Computed values

## HfMoWN₃ (space group Imm2, no. 44), at 5 GPa
HSEsol results
near-Fermi-level density of states (DOS, window half-width ≈ 0.2 eV): 0.367 states/eV per atom

## Y₂Fe₂In (space group Cmmm, no. 65), +0.8% biaxial strain in the (010) plane
r2SCAN+rVV10 results
near-Fermi-level density of states (DOS, window half-width ≈ 0.2 eV): 0.792 states/eV per atom
E_strain: 1.198 meV/atom
half-trace of the in-plane stress tensor (compression negative): 1.174 GPa

## W₂ZnC (space group R-3m, no. 166)
LDA results
near-Fermi-level density of states (DOS, window half-width ≈ 0.2 eV): 0.475 states/eV per atom
mean Fermi velocity ⟨vF⟩: 4.088 10⁵ m/s

## TiAl3-type Pd₃In, +3% uniaxial strain along [100], other dimensions held
LDA results
near-Fermi-level density of states (DOS, window half-width ≈ 0.2 eV): 0.441 states/eV per atom
mean Fermi velocity ⟨vF⟩: 5.923 10⁵ m/s

## LuScSi (space group I4/mmm, no. 139)
HSE06 results
near-Fermi-level density of states (DOS, window half-width ≈ 0.2 eV): 0.665 states/eV per atom

## Co4Pd (space group I4/mmm)
PBEsol results
near-Fermi-level density of states (DOS, window half-width ≈ 0.2 eV): 1.073 states/eV per atom
electron spin polarization in an energy window around EF: -70.67 %
largest local spin magnetic moment μ_spin: 1.814 μ_B

## perovskite SrVO₃, +1.5% uniaxial strain along [110]
rSCAN results
near-Fermi-level density of states (DOS, window half-width ≈ 0.2 eV): 0.301 states/eV per atom
electron spin polarization in an energy window around EF: 85.99 %

## quaternary Heusler CrFeCoGe (space group F-43m, no. 216)
HSE12s results
near-Fermi-level density of states (DOS, window half-width ≈ 0.2 eV): 0.428 states/eV per atom
electron spin polarization in an energy window around EF: -34.23 %
largest local spin magnetic moment μ_spin: 2.861 μ_B

## YGe₂ (space group Cmcm, no. 63), on the lattice of YSi2
BEEF-vdW results
near-Fermi-level density of states (DOS, window half-width ≈ 0.2 eV): 0.413 states/eV per atom

## Al2TaC2 (space group C2/c)
AM05 results
near-Fermi-level density of states (DOS, window half-width ≈ 0.2 eV): 0.258 states/eV per atom

## Ti₂BN (space group Cmcm, no. 63), -1.5% uniaxial strain along [010]
PBEsol results
near-Fermi-level density of states (DOS, window half-width ≈ 0.2 eV): 0.358 states/eV per atom
E_strain: 2.516 meV/atom
tension-positive uniaxial stress: -5.413 GPa

## C40 titanium disilicide (space group P6₂22, no. 180), +1% uniaxial strain along [1-100]
revTPSS results
near-Fermi-level density of states (DOS, window half-width ≈ 0.2 eV): 0.397 states/eV per atom